DFT results

1. ScTa5 (space group P-62m), at 1 GPa: HSE06 (remark: doubtful: it includes the strain energy of another functional's geometry) relative enthalpy ΔH vs. the Cm polymorph 79.14 meV/atom